Simulation summary

With HSE06 with spin-orbit coupling where it matters, at 300 K, we obtain for AlTe$_2$Br$_4$ [I4/mmm] (carriers: electrons) an n-type DOS effective mass m$_d$* at the HSE06 level of 2.49 m0.